Calculated properties

* Pd4Pt2Ge3 in Amm2: WC (remark: doubtful: it includes the strain energy of another functional's geometry) formation energy -0.53 eV/atom